Formula  Space group  Case  Functional  Remark  Result
La$_2$Cu$_9$Mn$_3$P$_7$  P$\bar{6}$  Sb replacing P (next to 3 Cu and 6 Mn), substitution level 1/14  PBEsol  not the ground state  density of states within about 0.4 eV of the Fermi energy 0.441 states/eV per atom; spin polarization around the Fermi energy -15.29 %; net spin magnetization integrated over the cell 20.27 μ_B; largest single-site spin moment (m$_{max}$) 3.087 μ_B
NaCa$_3$Ta$_4$N$_8$  R$\bar{3}$m  -  r2SCAN  -  average volume per atom 12.0 Å³ per atom
Pb3Sn3Te2Se4  Cm  -  HSE06  doubtful: the k-points may have missed a band edge, or a crossing of bands  calculated bandgap 0.29 eV
YP$_5$  P2$_1$/m  Hf replacing Y, substitution level 1/6  r2SCAN  -  substitution energy 1.67 eV
MnAl(110)  Pm$\bar{3}$m  18.5 Å thick film  r2SCAN  -  density of states within about 0.2 eV of the Fermi energy 0.491 states/eV per atom; spin polarization around the Fermi energy -36.25 %; largest single-site spin moment (m$_{max}$) 3.916 μ_B
Ba6Mg6AsP5H6  P31m  -  PET-MAD-S 1.6 (machine-learned potential)  -  bulk modulus K 40 GPa
Hf$_4$Zr$_2$S$_3$  P$\bar{1}$  -  HSE06  -  calculated bandgap 0.00 eV
RbBa$_2$TaO$_5$(100)  Immm  6.1 Å thick film  r2SCAN  -  conduction band minimum below the vacuum level 1.07 eV